First-principles data

ωB97M-V//ωB97X-D3(BJ) predicts that the gas-phase dissociation InH2(iPr)⁻ → InH2 + iPr⁻ (remark: not checked against measurements) has an energy of dissociation at 0 K of 3.09 eV. r2SCAN gives an O atom (bonded to 3 In and 1 Zn at 2.01 to 2.44 Å) in amorphous In-Ga-Zn oxide (In:Ga:Zn = 4:1:1) (defect-free, quenched sample 4) (remark: such values missed their lab check; a learned potential made the glass) a C_Q(¹⁷O) of 3.93 MHz and an EFG asymmetry parameter η of 0.51. r²SCAN-D4//ωB97X-D3(BJ) gives the gas-phase dissociative electron attachment e⁻ + LaCl3(OMe2) → LaCl2(OMe2) + Cl⁻ (remark: not checked against measurements) a minimum energy thermochemically required for the reaction at 0 K of 1.93 eV. HSE06 ΔSCF on r²SCAN geometries gives substitutional S on the O site (SO) in m-hafnium oxide (charge +2, on the O site with 3 Hf at 2.04 to 2.14 Å, atom: S with 1 O at 1.72 Å and 5 Hf at 2.49 to 3.33 Å, part of the defect) (remark: such values missed their lab check, which had only other elements) a S 2p core-level binding energy shift relative to substitutional S on the O site in charge state 0 of 3.28 eV. PBEsol ΔSCF on r²SCAN+rVV10 geometries gives a surface Ti atom (bonded to 5 O; 0.1 Å below the surface's top heavy atom; one of 8 alike) of bare tetragonal SrTiO3(001), TiO2-ended (remark: its lab check passed, but had no case like this; the real surface's full reconstruction is left out; its calibration, in a metal, may not carry over; less sure for a transition metal in a compound) a Ti 2p3/2 ionization potential (IP, relative to vacuum, aligned to one experimental line) of 461.52 eV. PBEsol predicts that an isolated Mo adatom on Ti(0001) under 1.5% biaxial compressive strain (remark: the same calculation in r2SCAN+rVV10 missed its lab check on metal adatoms; the program warned about an electronic state; functionals disagree on its spin) has an adatom adsorption energy, E$_{ads}$ = E(slab+atom) − E(slab) − E(atom) of -5.677 eV. ωB97M-V//ωB97X-D3(BJ) gives the gas-phase dissociative ionization e⁻ + GaMe(AsH3) → Ga(AsH3) + CH3⁺ + 2 e⁻ (remark: not checked against measurements) a minimum energy thermochemically required for the reaction at 0 K of 12.40 eV. rev-vdW-DF2//r²SCAN+rVV10 gives the etch step (*Si)2SnF2 + HF(g) → (*Si)SnF3 + *SiH (HF breaking the Sn-Si back bond; once the site has reacted with 1 F2; Sn in place of the reacting Si atom) on F/Si(100)-(2×1) with F-Si-Si-F dimers (1.18 nm² supercell) (remark: r2SCAN+rVV10 missed its lab check on barriers) an E(TS) − E(adsorbed reactants) of 1.52 eV, a ΔE$_{TS}$ vs. isolated reactants of 1.15 eV and an E$_a$ (reverse) of 1.26 eV.